1. clean Pd(111), surface Pd atom (bonded to H and 9 Pd; level with the adsorbate-free surface's top heavy atom; one of 6 alike) beside reacted SiH3(NiPr2) (split into C6H14NSi (on Pd) and 3 × H (on Pd)), surface coverage 0.95 nm⁻²: PBEsol ΔSCF on r²SCAN+rVV10 geometries (remark: its lab check passed, but had no case like this; other products may be lower) E_B(Pd 3d5/2) (E_F = 0, calibrated to one experimental line) 335.07 eV, palladium 3d5/2 core-electron binding energy shift (ΔCEBE) from the same level in the substrate -0.02 eV